Simulation summary

Task: estimate the HSE06 on r²SCAN geometries result for a Zn atom (neighbours O at 1.93, 1.95, 1.98 and 2.16 Å; H at 1.85 Å; nearest metal Zn at 2.77 Å; 1.85 Å from the defect) at interstitial H (charge 0; as H on metal; nearest metals Zn at 1.9 Å, Zn at 1.9 Å, Zn at 2.8 Å, Ga at 2.9 Å and Ga at 3.4 Å) in amorphous gallium-zinc oxide (1:2 Ga:Zn) (remark: a learned potential made the glass; the structure isn't a minimum in HSE06; this form is never the stable one in HSE06).
Answer: net s spin on the atom (in its PAW sphere) -0.011 electrons, net p spin on the atom (in its PAW sphere) 0.006 electrons and net d spin on the atom (in its PAW sphere) 0.048 electrons

Task: estimate the r²SCAN on an unrelaxed geometry taken from a crystal result for gaseous Ni(C7H14NS2)2 (C7H14NS2 has SMILES CCCCN(CC)C(=S)[S-]) (from the crystal with space group P21/c, 2 formula units per primitive cell).
Answer: energy of the S = 1 state relative to the S = 0 state 98 kJ/mol

Q: What does scalar-relativistic CCSD(T) give for an isolated pair of neutral Ge and Se atoms (lowest electronic state found, relative to the separate atoms) (remark: not checked against measurements)?
A: The interaction energy (1.3 Å apart) is 27.70 eV, the interaction energy (1.4 Å apart) is 15.89 eV, the interaction energy (1.5 Å apart) is 7.964 eV, the interaction energy (1.6 Å apart) is 2.703 eV, the interaction energy (1.8 Å apart) is -2.842 eV and the interaction energy (2 Å apart) is -4.747 eV.

Task: estimate the optB88-vdW//r²SCAN+rVV10 result for the reaction MoO2Cl2 → MoO2Cl2* (between the inhibitors) at a full inhibitor layer of pyridine (bound by pyridine → C5H4N* + ½ H2; 4.7 per nm²), less one molecule per cell, on pristine W(110) (A = 1.48 nm² per cell) (remark: not checked against measurements; the inhibitors move aside, over an unknown barrier; the top may be a constrained point on the way into the layer).
Answer: transition-state energy (relative to the separated reactants) -1.29 eV and activation barrier (from the adsorbed state) 0.76 eV

Task: estimate the r²SCAN result for a Ga atom (bonded to 4 O at 1.81 to 1.90 Å) (the higher in coupling of 2 such) in InGaZnO₄ (amorphous, low density, 5.24 g/cm³) (defect-free quenched configuration #4) (remark: such values missed their lab check; a learned potential made the glass; the sign means little, as η is near 1).
Answer: quadrupole coupling C_Q of ⁷¹Ga 18.3 MHz and field-gradient asymmetry η 0.96

Q: What does r²SCAN on r²SCAN+rVV10 geometries give for a C atom (in a molecule with no bond to the surface; bonded to 2 H and 2 C; one of 4 alike) of intact adsorbed HexSH on low-cristobalite SiO₂ (101) facet terminated by single silanols at 4.9/nm² (at a coverage of 0.61/nm²)?
A: The Bader charge of C (ground state) is 0.04 e, the Bader charge of C (with the core hole, counting its charge) is -1.08 e, the adsorbate's gain of Bader electrons with the core hole (which overstates the charge transfer) is 0.04 and the range of the initial-state C 1s shifts over the like atoms (highest less lowest) is 0.43 eV.

Task: estimate the scalar-relativistic Hartree-Fock result for an isolated system of one neutral arsenic atom and one neutral hafnium atom (lowest-lying state found, classical elastic scattering, repulsive part of the interaction, vs. relative kinetic energy) (remark: not checked against measurements).
Answer: momentum-transfer cross section (at 100 eV) 4.75 Å², momentum-transfer cross section (at 300 eV) 2.99 Å², momentum-transfer cross section (at 1000 eV) 1.68 Å² and momentum-transfer cross section (at 3000 eV) 0.942 Å²

Task: estimate the transition-state theory on r²SCAN+rVV10 result for the reaction Hf(MeCp)2Me(OMe) → C14H19HfO* + H* (by C-H scission; Hf(MeCp)2Me(OMe) = methoxo(methyl)bis(methylcyclopentadienyl)hafnium) at a full inhibitor layer of bis(dimethylamino)dimethylsilane (bound by SiMe2(NMe2)2 → SiC6H17N2* + ½ H2; 1.9 per nm²) on pristine Ru(0001) (supercell area 1.57 nm², p_gas = 10 Pa) (remark: not checked against measurements; assumes that the H is carried off; the inhibitors move aside, over an unknown barrier; with estimated vibrations).
Answer: log10 of the net rate per site in s⁻¹, ignoring competing reactions (150 °C) -12.3, log10 of the net rate per site in s⁻¹, ignoring competing reactions (250 °C) -10.8 and log10 of the net rate per site in s⁻¹, ignoring competing reactions (350 °C) -9.8

Task: estimate the GGA-PBEsol result for the band of the symmetric C-H stretch of CH2 bonded to C and S (one mode per cell) at the reacting site after the step EtSH → SEt* + H* (EtSH dissociates at a bond to H) on pristine Cu(111) (in-plane cell area of 0.9 nm²) (remark: the product may have lower forms).
Answer: mean length of the stretching bonds 1.108 Å

Task: estimate the RPBE//rev-vdW-DF2 result for adsorbed CCHC(C)O on Mo(110) (remark: the same calculation in rev-vdW-DF2 missed its lab check).
Answer: formation energy (against CH4(g), H2O(g) and H2(g)) 5.15 eV

Q: What does r²SCAN+rVV10 give for the band of the bend of CH bonded to two C (the 7th highest in wavenumber of 9 such; one mode per cell) at the reacting site after the step OH* + aniline → NHPh* + H2O on HfO₂(-111) (monoclinic, hydroxylated, terminal OH 2.3/nm², bridging OH 2.3/nm²) (in-plane cell area of 1.3 nm²) (remark: not checked against measurements; the product may have lower forms)?
A: The infrared intensity (per cell, field normal to the surface) is 2.2 km/mol.

Task: estimate the rev-vdW-DF2//r²SCAN+rVV10 result for tricarbonyl(1,3-cyclohexadiene)ruthenium adsorbed on a full inhibitor layer of acetylacetone (enol) (bound by Hacac + NH2* → C5H7O2* + NH3; 3.4 per nm²), less one molecule per cell, on amorphous Si₃N₄ film surface with NH₂ and NH site densities of 4.3 and 4.3 nm⁻², respectively (A = 1.16 nm² per cell) (remark: not checked against measurements; one patch of a glass that a learned potential made; the slab has a lower form).
Answer: molecular adsorption energy (negative if bound) -0.68 eV

Task: estimate the r²SCAN result for an isolated 1.17 nm thick (010) slab of nickel monosilicide (Pnma, no. 62) (thickness: 7 atomic layers, top-side adsorbate: ordered H at 3.5 atoms/nm², temperature: 300 K, transport direction: [001]) (remark: not checked against measurements).
Answer: ballistic conductance per width (Fermi level shifted by -0.2 eV) 5.28 G₀/nm, ballistic conductance per width (Fermi level shifted by -0.1 eV) 5.56 G₀/nm, ballistic conductance per width (Fermi level shifted by +0.1 eV) 5.64 G₀/nm and ballistic conductance per width (Fermi level shifted by +0.2 eV) 4.90 G₀/nm

Q: What does optB88-vdW//r²SCAN+rVV10 give for the reaction [C6H6N]* + WF6 → F* + [C6H6N]WF5 at a full inhibitor layer of aniline (bound by aniline + OH* → C6H6N* + H2O; 4.5 per nm²) on OH-terminated amorphous Al₂O₃ (7.2 OH nm⁻²) (A = 1.11 nm² per cell) (remark: not checked against measurements; one patch of a glass that a learned potential made; the slab has a lower form)?
A: The reaction energy (from the separated reactants to the separated products) is 0.86 eV.

Q: What does r²SCAN give for the asymmetric 35.4° grain boundary (1 -4 1)/(-11 -4 5) (Σ27) in fcc Al?
A: The radius of the largest interstitial hole, to the nearest nucleus is 2.31 Å.

Q: What does r²SCAN with semicore states give for a Ga atom (bonded to 4 O at 1.86 to 1.88 Å) in amorphous Ga2O3 (defect-free, quenched sample 1) (remark: such values missed their lab check; a learned potential made the glass)?
A: The quadrupole coupling C_Q of ⁷¹Ga is 20.5 MHz.